compound; space group; functional; result
Zr2Ga; I4/mcm; r2SCAN; "mean Bader basin volume (Zr) 19.3 Å³; mean Bader basin volume (Ga) 22.4 Å³"
Ca5In2Ga2; Cmce; r2SCAN; "mean Bader basin volume (Ca) 16.6 Å³; mean Bader basin volume (In) 50.9 Å³; mean Bader basin volume (Ga) 39.8 Å³"
Mg14FeSn; Amm2; r2SCAN; "mean Bader basin volume (Mg) 14.5 Å³; mean Bader basin volume (Fe) 49.4 Å³; mean Bader basin volume (Sn) 49.1 Å³"
CuInSn; C2/m; r2SCAN; "mean Bader basin volume (Cu) 14.9 Å³; mean Bader basin volume (In) 23.3 Å³; mean Bader basin volume (Sn) 25.2 Å³"